α-cristobalite SiO₂(101) surface with 4.9 single silanol groups per nm², band of the Si-Cl stretch of Cl bonded to Si (mixed with the skeletal bend at Si bonded to two C, Cl and O; one mode per cell) at the reacting site after the step O-H* + SiMe3Cl → O-SiMe2Cl* + CH4, simulation cell of 1.6 nm² | rev-vdW-DF2 (remark: not checked against measurements; the product may have lower forms) | absolute IR intensity A per cell (E-field perpendicular to the surface): 0.0 km/mol
cubic Mo (space group Im-3m), complex of two titanium atoms replacing two molybdenum atoms, 108-site supercell, 5.24 Å apart, on lattice sites 5.23 Å apart, sharing no host neighbours | PBEsol on rescaled r²SCAN geometries (remark: the same calculation in r2SCAN missed its lab check on indium's pairs in Cu and Ag) | binding energy Eb (positive values indicate an attractive interaction): -0.021 eV
Ge (space group Fd-3m), interstitial Cu at the extrinsic stacking fault on (111), charge +1 | r²SCAN (VASP) | Cu Bader charge (most energetically favorable site at or next to the fault plane): 0.1 e | minimum Cu–Ge separation for the most stable site at or adjacent to the fault: 2.450 Å | net atomic charge of Cu from Bader analysis, far from the fault: 0.1 e | minimum Cu–Ge distance far from the fault plane: 2.448 Å
a-InGaZnO₄ (low density, 5.53 g/cc), O atom (bonded to 1 In, 2 Ga and 1 Zn; 3.08 Å from the defect) at an O vacancy holding one H (charge +1; as H on metal; the missing O was bonded to 2 In, 1 Ga and 1 Zn; nearest metals Ga at 1.8 Å, In at 2.2 Å, In at 2.6 Å, Zn at 3.6 Å and Zn at 3.7 Å) | LAK on r²SCAN geometries (remark: such values missed their lab check; a learned potential made the glass; includes a lasting rearrangement of the glass) | ¹⁷O NMR quadrupolar coupling parameter C_Q: -3.04 MHz
the gas-phase dissociative ionization e⁻ + NbCl4(SMe) → NbCl3(SMe)⁺ + Cl + 2 e⁻ | B2GP-PLYP-D3(BJ)//ωB97X-D3(BJ) (remark: not checked against measurements) | thermochemical onset at 0 K: 10.38 eV
monoclinic HfO₂ (space group P2₁/c), sulfur on the oxygen site (SO), charge +3, spin 1/2, on the O site with 3 Hf at a mean 2.08 Å, about C1 symmetry, nucleus: O with 1 S at 1.70 Å and 3 Hf at 2.21 to 2.33 Å, 1.7 Å from the atom with the most spin | PBEsol on HSE06 geometries (remark: this charge is never the stable one) | ¹⁷O Fermi contact term: -18.8 MHz | uniaxial hyperfine constant b of the oxygen-17 nucleus (A∥ = a + 2b): -22.1 MHz | CQ(¹⁷O): -6.60 MHz | local spin population from Voronoi analysis: 0.132 electrons
AlBr₂* → AlBr* + Br* on the Al-terminated Al₃Ti(110) surface | optB88-vdW//rev-vdW-DF2 (remark: this method puts whole depositions too far uphill) | ΔE of reaction with adsorbates at infinite separation: 0.32 eV
cubic Si (space group Fd-3m), Na interstitial at the (111) intrinsic stacking fault, q = +1 | r²SCAN (VASP) | Bader charge on Na at the most stable fault site: 0.8 e | minimum Na–Si separation for the most stable site within the fault: 2.629 Å | net atomic charge of Na from Bader analysis, far from the fault: 0.8 e | minimum Na–Si distance far from the fault plane: 2.499 Å
2×1-reconstructed Si(001), otherwise H-terminated, reaction SnH4(g) → SnH3* + H* (dissociative adsorption) at the two atoms of one dimer (bare Ge and bare Ge), surface supercell of 2.36 nm² | transition-state theory on rev-vdW-DF2//r²SCAN+rVV10 (remark: r2SCAN+rVV10 missed its lab check on barriers) | log10 of the rate coefficient in s⁻¹ for crossing the barrier out of the adsorbed state at 800 °C: 11.3 | log10 of the rate coefficient in s⁻¹ for crossing the barrier out of the adsorbed state at 1000 °C: 11.4
cubic Al (space group Fm-3m), cleavage fracture on a (111) plane decorated with Au_Al substitutional defects, 3.63 Au atoms/nm² (1 per 4 primitive surface cells), charge-neutral supercell, cleaved between atomic layers 2.30 Å apart | RPBE on rescaled r²SCAN geometries (remark: not checked against measurements) | relaxed work of separation W_sep (both surfaces combined): 1.363 J/m2
gas-phase dissociative ionization e⁻ + TeMeCl → TeCl⁺ + CH3 + 2 e⁻ | PBE0-D3(BJ)//ωB97X-D3(BJ) (remark: not checked against measurements) | thermochemical onset at 0 K: 11.05 eV
alpha-Al₂O₃ (space group R-3c), germanium on the aluminum site (GeAl), charge -2, spin 1/2, about C3 symmetry, nucleus: Ge with 3 O at 2.05 Å, part of the defect and with the most spin | r²SCAN on HSE06 geometries (remark: this charge is never the stable one) | e²qQ/h of ⁷³Ge: 154 MHz | local spin population from Voronoi analysis: 0.553 electrons
wurtzite AlN, boron on the aluminum site (BAl), charge +1, spin 1/2, about Cs symmetry, nucleus: Al with 4 N at 1.87 to 1.90 Å, 1.9 Å from the atom with the most spin | PBEsol on HSE06 geometries (remark: the isotropic part lacks core polarization) | ²⁷Al isotropic hyperfine coupling constant: -21.2 MHz | b(²⁷Al) = (A∥ − A_iso)/2: 1.12 MHz
gaseous CHFClBr, name: bromochlorofluoromethane | CCSD(T)//ωB97X-D3(BJ) (remark: not checked against measurements) | AEA (anion consists of loosely bound fragments): 1.04 eV
MoI₃/t-MoSi₂(112) (Si-terminated) | optB88-vdW//rev-vdW-DF2 (remark: the same calculation in rev-vdW-DF2 missed its lab check) | adsorption energy (negative values indicate binding): -5.39 eV | formation energy referenced to solid Mo and gas-phase HI and H₂: -4.80 eV
beta-Si₃N₄, germanium–oxygen defect pair (GeSi–ON), charge -1, on the N site with 3 Si at 1.73 Å, atom: Ge with 3 N at 1.95 to 2.01 Å, part of the defect | PBEsol ΔSCF on r²SCAN geometries (remark: such values missed their lab check) | Ge 2p XPS chemical shift vs. Ge on the Si site (q = 0): -2.20 eV